Computed values

When tetragonal AgIF₄ (space group I4/mcm) is calculated with r²SCAN+rVV10, the formation energy is -1.4 eV/atom.
We ran DFT-r2SCAN on tetragonal NaCuH₂ (sodium copper hydride) (space group I-42d) and found that its formation energy is -0.1 eV/atom.
We ran r²SCAN+rVV10 on triclinic BaBeAlI₇ (barium beryllium aluminum iodide) (space group P1) and found that its formation energy is -1.1 eV/atom.
We ran DFT-r2SCAN on O3-NaRhO₂ and found that its formation energy is -1.3 eV/atom.